DFT results

harmonic transition-state theory on optB88-vdW//rev-vdW-DF2 predicts that the decomposition step of surface-bound cyclic C(CH3)(NCH3)N(CH3)SiH to cyclic C(CH3)(NCH3)N(CH3)Si plus adsorbed H on Ir(111) (remark: the same calculation in rev-vdW-DF2 missed its lab check on barriers; a bond is so stretched that an adsorbate may be little more than its pieces) has a log10 kf(200 °C) in s⁻¹ of 8.4, a log10 kf(300 °C) in s⁻¹ of 9.2 and a log10 kf(400 °C) in s⁻¹ of 9.9.
DFT (r2SCAN) gives interstitial H in amorphous In-Ga-Zn oxide (In:Ga:Zn = 4:1:1) (remark: a learned potential made the glass; probably too shallow; leaves out levels buried in the valence band) a standard deviation among sites of the filled Kohn-Sham level of hydrogen, charge state -1 of 0.11 eV.
LAK + a wind-force scattering model gives the jump of one solute Ag atom into a neighboring Cu vacancy in Cu (Fm-3m, no. 225) (2.53 Å jump with fractional vector 0, 0.5, 0.5) (remark: the same calculation in r2SCAN missed its lab check) an electron-wind coefficient K = Z*_wind ρ for current along the jump (negative for a push along the electron flow) of -37 μΩ cm.
DD-RSH-CAM gives an interstitial chlorine atom in alpha-TeO2 (P41212, no. 92) (remark: a lower state may be missing; this method missed its lab check) a highest thermodynamically stable charge state of 1 e and a lowest charge state that is stable of -1 e.
scalar-relativistic CCSD(T) gives the isolated neutral Mg–K diatomic system (lowest electronic state found, relative to the separate atoms) (remark: not checked against measurements) a pair interaction energy at an interatomic distance of 0.9 Å of 101.7 eV, a pair interaction energy at an interatomic distance of 1 Å of 73.10 eV, a pair interaction energy at an interatomic distance of 1.1 Å of 51.81 eV, a pair interaction energy at an interatomic distance of 1.2 Å of 36.35 eV, a pair interaction energy at an interatomic distance of 1.3 Å of 25.58 eV and a pair interaction energy at an interatomic distance of 1.4 Å of 18.25 eV.
r2SCAN ΔSCF on r2SCAN+rVV10 geometries predicts that a surface Mo atom (bonded to H and 10 Mo, and to 2 C of the adsorbate; 0.1 Å above the adsorbate-free surface's top heavy atom) beside reacted AlEt3 (split into C4H10Al (on Mo) and C2H5 (on Mo)) on uncovered (110) face of molybdenum (coverage 0.89 per nm²) (remark: its lab check passed, but had no case like this; other products may be lower) has a Mo 3d5/2 core-level binding energy relative to EF (calibrated against one experimental peak) of 227.87 eV, a Mo 3d5/2 CLS relative to the substrate component of -0.03 eV, an initial-state contribution to the Mo 3d5/2 core-level shift relative to the substrate peak of 0.11 eV and a Mo 3d5/2 final-state shift vs. the substrate line of -0.14 eV.
DFT (r2SCAN) gives C on Si's site next to Ti on Si's site in β-Si3N4 (P63/m) (charge +1, C1 symmetry, atom: the defect's C, with 3 N as neighbours) an Einstein frequency along the stiffest axis (all other atoms fixed) of 1114 cm⁻¹, an Einstein wavenumber along the intermediate principal axis (all other atoms fixed) of 1080 cm⁻¹ and an Einstein wavenumber along the softest principal axis (all other atoms fixed) of 622 cm⁻¹.
DFT (r2SCAN) gives the recoil ejection of F from the surface of Si0.5Ge0.5(100)-(2×1), with one H on each dimer atom, then modified (H replaced by F: 1.6 per nm²) (kick along the outward normal to the F atom, which has 1 F-Si bond to the surface and is outermost, 1.22 nm² cell at 0 K) (remark: not checked against measurements) an energy cost of removing a neutral fluorine atom with all atomic positions fixed of 5.85 eV.
hybrid DFT (HSE06) predicts that a substitutional carbon impurity at the titanium site in cubic perovskite SrTiO3 (remark: the carriers may be the host's own; a charge may not be stable; the host's gap is unsure) has a charge-state transition level (4+/0) referenced to the VBM of 1.03 eV and a charge-state transition level (4+/0) under the CBM of 2.30 eV.
PBEsol ΔSCF on r2SCAN geometries predicts that a substitutional nitrogen impurity at the sulfur site paired with a substitutional chlorine impurity at the sulfur site in 2H-WS2 (2H polytype, at the measured lattice, charge 0, atom: N with 3 W at 2.00 to 2.01 Å, part of the defect) (remark: such values missed their lab check) has a N 1s core-level shift with respect to N_S in the -1 charge state of 0.68 eV.
DFT (r2SCAN) predicts that a Ga atom (bonded to 4 O; 2.66 Å from the defect) at interstitial H (charge -1; as a hydroxyl; nearest metals Ga at 2.3 Å, Ga at 2.4 Å, Ga at 2.7 Å, Zn at 2.7 Å and Zn at 2.7 Å) in InGaZnO4 in the amorphous state (remark: not checked against measurements; a learned potential made the glass; the structure isn't a minimum in HSE06; it may ionize in a larger cell; metals trap two of the electrons, and in HSE06 such forms are almost never as stable as charge +1; includes a lasting rearrangement of the glass; without the cell's charged background, about 0.2 eV higher per unit of positive charge; with the core hole its sign may differ) has an initial-state Ga 1s binding energy relative to the average for gallium in the defect-free film of 0.31 eV and a ΔEB(Ga 1s, initial state) with respect to the same site in the defect-free cell of 0.20 eV.
r2SCAN-D4/SMD//B3LYP-D4 with 12 explicit outer waters predicts that the reaction [Ag(H2O)4]⁺ + C6H5N3 ⇌ [Ag(C6H5N3)(H2O)3]⁺ + H2O in aqueous solution (ligand, in any protonation state: benzotriazole) (remark: the same calculation in ωB97M-V/SMD missed its lab check; the method's mean absolute error on like measurements is 1.9 log units) has a log₁₀ K_bind (25 °C) of 1.1.